First-principles data

HSE06@PBE run on orthorhombic As3N5 [Imm2, orthorhombic] finished: calculated E_g = 2.4 eV
GFN1-xTB (tight binding) run on orthorhombic GeSi5 [Pmma, orthorhombic], at 4.5 GPa finished: effective mass of electrons = 0.33 m0
PBE run on trigonal PdZr3Ni2Si3 [P3m1, trigonal] finished: cell volume per atom = 18 Å³/atom
PBEsol run on monoclinic TaNb2VO10 [Pm, monoclinic], -1% uniaxial strain along [100] finished: lattice parameter along the a axis = 3.885 Å, length of lattice vector b = 3.777 Å, c-axis lattice parameter = 12.68 Å, calculated density = 5.156 g/cm³, average nearest-neighbor distance = 1.832 Å, distance from tantalum to the closest atom in its first coordination shell = 1.879 Å
PBEsol run on CsCuO2 [Cmcm], +0.75% biaxial strain in the (001) plane (remark: without LO-TO splitting) finished: top zone-centre optical mode = 656 cm^-1
LDA (VWN) run on Nb2W2Mo [I4/mmm], +3% biaxial strain in the (001) plane finished: density of states N(E) averaged over approximately E_F ± 0.2 eV = 0.566 states/eV per atom
PBEsol run on triclinic Ba4Hf3ZrS12 [P-1, triclinic] finished: cell volume per atom = 24 Å³/atom
PBEsol run on trigonal Pb2Ge5C [P3m1, trigonal] finished: density of states N(E) averaged over approximately E_F ± 0.2 eV = 0.299 states/eV per atom